NaCl-type YbSe was studied in r2SCAN (remark: without LO-TO splitting), where its highest optical phonon frequency at Γ equals 148 cm⁻¹. Within SevenNet-0 (machine-learned potential), NaLaZr2O6 in I-42m (remark: without LO-TO splitting) is found to have a highest optical phonon frequency at Γ of 772 cm⁻¹. monoclinic ordered MoS$_{0.25}$Se$_{1.75}$ in Pm, monoclinic (-1.5% isotropic strain within the (001) plane) was studied in rev-vdW-DF2, where its largest Se–ligand distance in the first coordination shell equals 2.537 Å and its strain along the (001) plane normal equals 0.700 %. A 2D slab of MoSe$_{2}$ (uniaxial strain of -1.2% in the sheet plane, transverse to the shortest primitive vector) was studied in PBEsol (remark: without LO-TO splitting), where its highest optical phonon frequency at Γ equals 357 cm⁻¹. trigonal ZrTi$_{2}$N$_{3}$ in P$\bar{3}$m1, trigonal (P$\bar{3}$m1 atomic arrangement with 33% mixed pairs) was studied in PBEsol, where its N(E) within ~0.4 eV of E$_{F}$ equals 0.368 states/eV per atom. A sheet of Ga2TeSe (+2% uniaxial strain in its plane, at right angles to a shortest lattice vector) was studied in HSE06@PBE (remark: doubtful), where its VBM depth below vacuum equals 5.90 eV. orthorhombic ordered Hf$_{0.5}$Ti$_{0.5}$O$_{2}$ in Pmc2$_{1}$, orthorhombic (-1.5% isotropic strain within the (100) plane) was studied in r2SCAN+D3(BJ)-ATM, where its hole conductivity effective mass (directional harmonic mean) equals 3.992 mₑ. D019 Ti$_{3}$Sn was studied in PBEsol, where its unit-cell parameter a equals 5.836 Å, its c-axis length equals 4.697 Å, its density ρ equals 6.288 g cm⁻³, its mean nearest-neighbour (NN) spacing equals 2.880 Å, its smallest first-neighbour distance of tin equals 2.906 Å and its largest Sn–ligand distance in the first coordination shell equals 2.918 Å. In experiments on Ti3Sn (P63/mmc), a = 5.9 Å (Ni3Sn type) and the density is 6 g/cm³. rhombohedral LaLuCO in R3m, rhombohedral ([0001] axis strained uniaxially by +3%) was studied in PBEsol, where its average Poisson strain equals -0.717 %. InGaSb2 in P3m1 was studied in PBE, where its min. optical phonon freq. at Γ (imag. as negative) equals 33.45 cm⁻¹. Within RPBE, orthorhombic Na$_{2}$YS$_{2}$F in Cmmm, orthorhombic is found to have a mean atomic volume of 22.8 Å³ per atom. Within PBE+U, monoclinic MgCr$_{2}$F$_{10}$ in C2, monoclinic is found to have a largest local magnetic moment (spin contribution) of 2.020 Bohr magnetons. Within PBE, hexagonal Y$_{2}$CoP$_{3}$ in P6/mmm, hexagonal is found to have a mean atomic volume of 17.7 Å³ per atom. HfSSe in P3m1 (-3.6% biaxial strain in the (0001) plane, other dimensions held) was studied in rev-vdW-DF2, where its min. optical phonon freq. at Γ (imag. as negative) equals 103.8 cm⁻¹. Within rVV10, In4S3Te3 in C2/m (-2% biaxial strain in the (100) plane) is found to have a N(E) within ~0.2 eV of E$_{F}$ of 0.170 states/eV per atom, a total energy per atom referenced to zero strain of 5.339 meV atom⁻¹ and a mean in-plane stress (negative in compression) of -1.563 GPa. B2 MnPt in Pm$\bar{3}$m, cubic was studied in PBEsol (remark: not the ground state), where its density ρ equals 14.26 g cm⁻³, its mean nearest-neighbour (NN) spacing equals 2.664 Å, its unit-cell parameter a equals 3.076 Å and its Mn-site bond length averaged over the 8 nearest neighbours equals 2.664 Å.